{"formula": "Sn2Hg4Se5Te", "sg": "P3m1", "xc": "r2SCAN meta-GGA", "density [g/cm³]": 6.850, "mean distance to the nearest neighbour [Å]": 2.764, "lattice constant a [Å]": 4.752, "lattice constant c [Å]": 19.36, "mean distance from the Sn site to its 4 nearest neighbours [Å]": 2.780}
{"formula": "TiMoNiAl", "sg": "F-43m", "xc": "r2SCAN meta-GGA", "density [g/cm³]": 6.824, "mean distance to the nearest neighbour [Å]": 2.627, "lattice constant a [Å]": 6.067, "mean distance from the Ti site to its 8 nearest neighbours [Å]": 2.627}
{"formula": "SrHgAsH", "sg": "P3m1", "xc": "r2SCAN meta-GGA", "density [g/cm³]": 7.050, "mean distance to the nearest neighbour [Å]": 2.256, "lattice constant a [Å]": 4.436, "lattice constant c [Å]": 5.033, "mean distance from the Hg site to its first shell of neighbours [Å]": 1.873}
{"formula": "Al3B2As5", "sg": "R3m", "xc": "r2SCAN meta-GGA", "density [g/cm³]": 4.114, "mean distance to the nearest neighbour [Å]": 2.234, "lattice constant a [Å]": 3.766, "lattice constant c [Å]": 47.04, "mean distance from the As site to its first shell of neighbours [Å]": 2.304}
{"formula": "ScNb3Zr2", "sg": "P-62m", "xc": "r2SCAN meta-GGA", "density [g/cm³]": 6.778, "mean distance to the nearest neighbour [Å]": 3.044, "lattice constant a [Å]": 5.308, "lattice constant c [Å]": 5.081, "mean distance from the Nb site to its 12 nearest neighbours [Å]": 3.081}
{"formula": "Ag2ZnSiSSe3", "sg": "Cm", "xc": "r2SCAN meta-GGA", "density [g/cm³]": 5.168, "mean distance to the nearest neighbour [Å]": 2.325, "lattice constant a [Å]": 7.693, "lattice constant b [Å]": 7.801, "lattice constant c [Å]": 7.275, "β of the conventional cell [°]": 121.7}
{"formula": "Cu3AgIn2", "sg": "P1", "xc": "r2SCAN meta-GGA", "density [g/cm³]": 9.112, "mean distance to the nearest neighbour [Å]": 2.665, "lattice constant a [Å]": 5.049, "lattice constant b [Å]": 5.105, "lattice constant c [Å]": 5.182, "mean distance from Ag to its 12 nearest neighbours [Å]": 3.007}
{"formula": "RbClF6", "sg": "R-3m", "xc": "r2SCAN meta-GGA", "density [g/cm³]": 3.107, "mean distance to the nearest neighbour [Å]": 1.942, "lattice constant c [Å]": 7.416, "mean distance from the Cl site to its 6 nearest neighbours [Å]": 1.795}